crystal & space group & method & remark & energy of mixing from ScTaO4 and ScNbO4 in the P2/c structure [meV/atom] \\
\hline
Sc2TaNbO8 & P2 & GGA-PBE & doubtful: it includes the strain energy of another functional's geometry & -0.037 \\